Calculated properties

According to CCSD(T) with measured sublimation enthalpies and rev-vdW-DF2's formation energy of the solid, the reaction Ti(C6H6)2(g) + SiH3N(CH3)2(g) → TiSi(s) + 2 C6H6(g) + CH3NCH2(g) + 2 H2(g) has a ΔrH(298 K) of -0.26 eV. According to r²SCAN+rVV10, (0001)-oriented wurtzite Al0.67Sc0.33N between shorted (111)-oriented niobium electrodes (8 cation planes thick, ordered alloy with zigzag chains of the rarer cation, bcc Nb strained to fit the film, abrupt single-domain model, at the interface that the polarization points away from) (remark: not checked against measurements; the electrode is strained by up to 5.3%) has a distance between the film's outermost cation plane and the first electrode plane of 2.32 Å, a first-layer buckling of the electrode of 0.10 Å, a Bader charge per unit area of the electrode half nearer the interface of 4.01 e/nm², an average net charge on the film's outermost nitrogen atoms from Bader analysis of -2.10 e and a maximum N–cation rumpling at the film's termination (positive for N outward) of 0.74 Å. At the r²SCAN+rVV10 level, the reaction B-O-H* + InMe3 → B-O-InMe2* + CH4 (next cycle's ligand exchange; following O-H* + BCl3 → O-BCl2* + HCl and then O-BCl2* + H2O → O-BCl(OH)* + HCl and then O-BCl(OH)* + H2O → O-B(OH)2* + HCl; the grafted B is bonded to one O of the surface) on α-cristobalite SiO2(101) with a single-silanol density of 4.9 nm⁻² (cell area 1.63 nm²) shows a zero-point correction to the barrier height measured from the adsorbed reactants of -0.11 eV, a zero-point correction to ETS − E(separated reactants) of -0.05 eV and a zero-point energy correction to the adsorption energy before reaction of 0.06 eV. At the r²SCAN on r²SCAN+rVV10 geometries level, an N atom (bonded to 2 C and Si, and to Mo of the surface) of intact adsorbed SiH3(NEt2) on Mo(110) (clean surface) (surface concentration Γ = 0.89 nm⁻²) (remark: at best metastable, as a reacted form is lower) shows an initial-state Bader charge of N (no core hole) of -1.45 e, a net Bader charge of the core-ionized nitrogen atom, core-hole charge included of -1.29 e and a core-hole-induced increase in the adsorbate's Bader electron count (overestimates CT) of 0.62. At the ωB97M-V//ωB97X-D3(BJ) level, the gas-phase protolysis TaH3Cp2 + CH3C(O)OH → TaH3(CH3C(O)O)Cp + CpH (remark: this method missed its lab check on activation energies; part of the path wasn't followed, so the barrier may be higher) shows a Δ‡H at 298 K (singlet PES, referenced to separated reactants) of 156.4 kJ mol⁻¹. According to G0W0@ωB97X-D3(BJ)//ωB97X-D3(BJ), gaseous PtCl2(cod) (name: dichloro(1,5-cyclooctadiene)platinum) (remark: not checked against measurements) has an ionization energy of occupied level 25, counted from the highest, degenerate levels grouped of 23.5 eV, an ionization energy of occupied level 26, counted from the highest, degenerate levels grouped of 25.5 eV and an ionization energy of occupied level 27, counted from the highest, degenerate levels grouped of 27.2 eV. At the r2SCAN level, an O self-interstitial paired with an O self-interstitial in InGaZnO4 [P2/m] (ordered cations, spin moment of 1 μB in the -1 charge state and 0 μB in the -2 charge state) (remark: one charge is never the lowest (negative U); the pair isn't bound at some charges; this method missed its lab check) shows a charge-state transition level (−/2−) referenced to the VBM of 1.24 eV and a charge-state transition level (−/2−) under the CBM of 0.55 eV. At the HSE06 level, Te on O's site in beta-Ga2O3 [C2/m] (charge +1, spin 1/2, on the O site with 3 Ga at a mean 1.91 Å, about Cs symmetry, nucleus: Ga with 6 O at 1.94 to 2.10 Å, 4.37 Å from the atom with the most spin, mean of 2 alike) (remark: this charge is never the stable one; the isotropic part lacks core polarization) shows a gallium-69 hyperfine parameter along the principal axis of weakest coupling of 15.3 MHz, a gallium-69 hyperfine parameter along the principal axis of second-strongest coupling of 15.6 MHz and a gallium-69 hyperfine parameter along the principal axis of strongest coupling of 22.9 MHz. According to B3LYP-D4/C-PCM, the aqueous cleavage of the Si-C bond of SiH-CH2 at a corner of the cage Si4(CH2)6, whose other corners bear H (a cluster model of SiC) by HF (explicit solvation by 3 extra waters, 1 molar etchant, direct channel, not via an adduct) (remark: this method missed its lab check) has an increase in Gibbs energy at 25 °C across the pair of points setting the barrier in ωB97M-V of 178.2 kJ mol⁻¹. According to HSE06 band edges on the r²SCAN+rVV10 line-up, a zero-bias MIM junction of FE Hf0.5Zr0.5O2(001) (Pca2_1) with W(110) on both sides (8 cation planes, ordered alloy, bcc W strained to fit the film, single-domain abrupt model, P vs cubic fluorite, top-interface electrode layer of Ru instead of W, P↓ away from the top) (remark: this method missed its lab check) has an electron Schottky barrier height with polarization pointing away from the interface of 2.38 eV, an electron injection barrier at the electrode to which the polarization points of 2.47 eV, a p-type SBH (polarization away from the interface) of 3.38 eV and a hole barrier height for polarization directed toward the interface of 3.30 eV. At the r2SCAN level, Ge incorporated on the Al sublattice in luzonite Ga0.75Al0.25As (ordered phase of the alloy) shows a number of unpaired electrons per defect of charge +1 of 0.0, a number of unpaired electrons per defect of charge 0 of 1 and a Ge site-projected magnetic moment inside the PAW augmentation sphere, defect charge 0 of 0.12 Bohr magnetons. At the PBEsol level, a triangular 15-atom Rh island on the (111) surface of Rh [Fm-3m] (unreconstructed, one layer high on the crystal's own sites, 6×6 cell, bounded by B steps (triangular microfacets)) shows a vacuum work function of 4.79 eV.